Computed values

Q: What does r2SCAN shifted to the HSE06 gap give for rhombohedral Ca₃Si₉B₃₆C in #160?
A: The refractive index in the long-wavelength limit is 2.90, the high-frequency dielectric constant ε∞ is 8.43, the refractive index at 589 nm is 3.10, the long-wavelength birefringence is 0.057, the birefringence at 589 nm is 0.081 and the direct absorption edge (α = 1 μm⁻¹) is 3.02 eV.

Q: What does r2SCAN+rVV10 shifted to the HSE06 gap give for triclinic C₁₉H₁₅FO₂ in #2?
A: The refractive index in the long-wavelength limit is 1.81, the high-frequency dielectric constant ε∞ is 3.29, the refractive index at 589 nm is 1.88, the long-wavelength birefringence is 0.270, the birefringence at 589 nm is 0.311 and the Abbe number is 15.

Task: estimate the r2SCAN+U shifted to the HSE06 gap result for triclinic AgNi₂F₆ in #2.
Answer: refractive index in the long-wavelength limit 1.73, high-frequency dielectric constant ε∞ 2.98, refractive index at 589 nm 1.93, long-wavelength birefringence 0.210, birefringence at 589 nm 0.418 and direct absorption edge (α = 1 μm⁻¹) 2.10 eV

Task: estimate the r2SCAN+U+rVV10 shifted to the HSE06 gap result for monoclinic Co₅(TeO₃)₄Br₂ in #15.
Answer: refractive index in the long-wavelength limit 2.08, high-frequency dielectric constant ε∞ 4.34, refractive index at 589 nm 2.15, long-wavelength birefringence 0.106, birefringence at 589 nm 0.127 and Abbe number 21

Task: estimate the r2SCAN shifted to the HSE06 gap result for BaSrCaWO6 in Cm.
Answer: refractive index in the long-wavelength limit 2.03, high-frequency dielectric constant ε∞ 4.11, refractive index at 589 nm 2.08, long-wavelength birefringence 0.009, birefringence at 589 nm 0.009 and Abbe number 28

Task: estimate the r2SCAN shifted to the HSE06 gap result for triclinic ordered YSe₁.₇₅S₀.₂₅ in #1.
Answer: refractive index in the long-wavelength limit 3.57, high-frequency dielectric constant ε∞ 12.7, refractive index at 589 nm 3.90, long-wavelength birefringence 1.272, birefringence at 589 nm 1.399 and direct absorption edge (α = 1 μm⁻¹) 1.67 eV

Task: estimate the r2SCAN shifted to the HSE06 gap result for inverse perovskite strontium lithium hydride.
Answer: refractive index in the long-wavelength limit 2.00, high-frequency dielectric constant ε∞ 4.02, refractive index at 589 nm 2.08, Abbe number 18, direct absorption edge (α = 1 μm⁻¹) 3.96 eV and calculated energy difference ΔE (absorption onset minus band gap) 1.19 eV

Task: estimate the r2SCAN shifted to the HSE06 gap result for monoclinic Ba₃V₄O₁₃ in #15.
Answer: refractive index in the long-wavelength limit 1.91, high-frequency dielectric constant ε∞ 3.63, refractive index at 589 nm 1.95, long-wavelength birefringence 0.057, birefringence at 589 nm 0.062 and Abbe number 27

Task: estimate the r2SCAN shifted to the HSE06 gap result for cubic Fr₂RbEuF₆ in #225.
Answer: refractive index in the long-wavelength limit 1.44, high-frequency dielectric constant ε∞ 2.08, refractive index at 589 nm 1.45, Abbe number 120, direct absorption edge (α = 1 μm⁻¹) 5.30 eV and calculated energy difference ΔE (absorption onset minus band gap) 0.02 eV

Task: estimate the r2SCAN+rVV10 shifted to the HSE06 gap result for tetragonal ordered Cs₀.₅K₀.₅EuBi in #99.
Answer: refractive index in the long-wavelength limit 2.58, high-frequency dielectric constant ε∞ 6.67, refractive index at 589 nm 2.63, long-wavelength birefringence 0.150, birefringence at 589 nm 0.015 and direct absorption edge (α = 1 μm⁻¹) 1.31 eV

Task: estimate the r2SCAN+rVV10 shifted to the HSE06 gap result for Ba2TeSe in P4/mmm.
Answer: refractive index in the long-wavelength limit 2.27, high-frequency dielectric constant ε∞ 5.14, refractive index at 589 nm 2.45, long-wavelength birefringence 0.005, birefringence at 589 nm 0.011 and direct absorption edge (α = 1 μm⁻¹) 2.76 eV

Q: What does r2SCAN shifted to the HSE06 gap give for orthorhombic Tl₂SrNpF₈ in #47?
A: The refractive index in the long-wavelength limit is 1.66, the high-frequency dielectric constant ε∞ is 2.75, the refractive index at 589 nm is 1.68, the long-wavelength birefringence is 0.016, the birefringence at 589 nm is 0.018 and the Abbe number is 44.

Q: What does r2SCAN+rVV10 shifted to the HSE06 gap give for monoclinic Ag₃Co(NH₃)₂(CN)₆ in #15?
A: The refractive index in the long-wavelength limit is 1.74, the high-frequency dielectric constant ε∞ is 3.04, the refractive index at 589 nm is 1.78, the long-wavelength birefringence is 0.050, the birefringence at 589 nm is 0.054 and the Abbe number is 35.

Q: What does r2SCAN shifted to the HSE06 gap give for Ba3H5Cl in Cmcm?
A: The refractive index in the long-wavelength limit is 1.89, the high-frequency dielectric constant ε∞ is 3.57, the refractive index at 589 nm is 1.95, the long-wavelength birefringence is 0.006, the birefringence at 589 nm is 0.004 and the Abbe number is 18.

Task: estimate the r2SCAN shifted to the HSE06 gap result for tetragonal GdYV₂O₈ in #119.
Answer: refractive index in the long-wavelength limit 2.04, high-frequency dielectric constant ε∞ 4.15, refractive index at 589 nm 2.09, long-wavelength birefringence 0.164, birefringence at 589 nm 0.179 and Abbe number 28

Q: What does r2SCAN+U shifted to the HSE06 gap give for monoclinic Bi₄Al₇CrO₁₈ in #3?
A: The refractive index in the long-wavelength limit is 1.97, the high-frequency dielectric constant ε∞ is 3.87, the refractive index at 589 nm is 2.01, the long-wavelength birefringence is 0.027, the birefringence at 589 nm is 0.027 and the Abbe number is 33.